formula & symmetry & system & functional & density of states within about 0.4 eV of the Fermi level [states/eV per atom] \\
\hline
Ge$_8$Si$_5$C$_3$ & No. 8 & P on the Si site (site 1 of 5), 1 out of 15 & PBEsol & 0.202 \\